Computed values

crystal & symmetry & case & theory & remark & result \\
\hline
CaHgCl₂ & R-3m & strained +2.25% in shear between [0001] and [11-20] & PBEsol & - & energy relative to the unstrained cell 0.068 meV/atom; shear stress 0.031 GPa \\
Ga₄Al₃PAs₆ & R3m & in the unit cell of In₄Al₃PAs₆ & GW (G₀W₀@r2SCAN) & - & calculated smallest direct gap 1.061 eV \\
VSiGe & P3₂12 & - & r2SCAN-L & - & volume 13.6 Å³ per atom \\
GaB₂N₂P & I-4m2 & - & PBEsol & doubtful & electron effective mass 0.40 electron masses \\
VCu₂ & Immm & in the unit cell of VNi₂ & vdW-DF-cx & - & density of states within about 0.2 eV of the Fermi level 0.806 states/eV per atom; mean Fermi velocity 2.644 10⁵ m/s \\
TiAu5 & Cmmm & at 20 GPa & r2SCAN & - & lowest optical phonon at the zone centre (negative if imaginary) 73.33 cm⁻¹ \\
Cd2InPN4 & Pmn21 & - & PBEsol & - & elastic Debye temperature 423.7 K \\
AuCoPd₂As₂ & P-4m2 & - & TM & - & magnetic moment 0.24 μB per atom \\
Li₃ScAs₂ & P-3m1 & - & PET-OMat-S (machine-learned potential) & - & lowest optical phonon at the zone centre (negative if imaginary) 124.1 cm⁻¹ \\
In₂GaAl₂N₅ & I-4m2 & - & PBEsol & - & volume 12.5 Å³ per atom \\
ruthenium & Pm-3n & - & PBEsol & without LO-TO splitting & highest zone-center phonon 333 cm⁻¹ \\
Zr₂TiZn & P4₂/mmc & in the unit cell of Zr₂TiAu & r2SCAN & - & mean distance to the nearest neighbour 2.747 Å; mean distance from the Zn site to its 12 nearest neighbours 3.009 Å \\
W₂Co₃Al & Cmmm & -1.2% isotropic strain within the (001) plane & r2SCAN & - & volume 12.2 Å³ per atom \\
SrPbCl₄ & P4/mmm & - & LDA & - & lowest optical phonon at the zone centre (negative if imaginary) 55.51 cm⁻¹; mean electronic relative permittivity 3.997; long-wavelength refractive index (mean over directions) 1.999; birefringence (extraordinary less ordinary index) -0.031 \\
Sc3AlGeO8 & Cm & - & DD-r2SCANH & - & calculated band gap 6.43 eV \\
YScIn₂N₄ & C2/m & +1.2% isotropic strain within the (001) plane & PBEsol & without LO-TO splitting & highest zone-center phonon 577 cm⁻¹ \\
ordered InAs₀.₂₅Sb₀.₇₅ & Pmm2 & +1% isotropic strain within the (001) plane & PET-OMat-S (machine-learned potential) & - & energy relative to the unstrained cell 1.057 meV/atom; mean in-plane stress, positive in tension 0.488 GPa \\
Hf₂TiSiO₈ & I-4m2 & under 6 GPa & GLLB-SC & - & calculated smallest direct gap 6.429 eV \\
Ba₂SnTe₃ & C2/m & - & PBEsol & - & volume 38.3 Å³ per atom \\
In₂AsN & P4/mmm & under 8 GPa & PBEsol & - & lowest optical phonon at the zone centre (negative if imaginary) -141.2 cm⁻¹ \\
Ti₃NbMoGe₃ & P4mm & - & rMS-RPBEl & doubtful: it includes the strain energy of another functional's geometry & formation energy -0.29 eV per atom \\
Ti₂MoC₂Si & P-6m2 & - & r2SCAN+D3(BJ)-ATM & - & density of states within about 0.4 eV of the Fermi level 0.405 states/eV per atom \\
AuAg2Sn & P3m1 & - & PBEsol & - & lattice constant a 3.030 Å; lattice constant c 9.470 Å; density 11.72 g/cm³; mean distance to the nearest neighbour 2.883 Å \\
ordered Sc₀.₇₅Al₀.₂₅N & I4/mmm & -0.5% isotropic strain within the (001) plane & vdW-DF-cx & - & volume 10.6 Å³ per atom \\